a-InGaZnO₄ (low density, 4.75 g/cc), O atom (bonded to 3 In and 1 Ga; to 2 In and 1 Ga without the defect; 3.36 Å from the defect) at an O vacancy (charge 0; the missing O was bonded to 3 In; nearest metals In at 1.9 Å, In at 2.1 Å, In at 2.4 Å, Ga at 3.3 Å and Ga at 3.6 Å) by DFT (r2SCAN) (remark: such values missed their lab check; a learned potential made the glass) → quadrupole coupling C_Q of ¹⁷O 3.58 MHz, field-gradient asymmetry η 0.79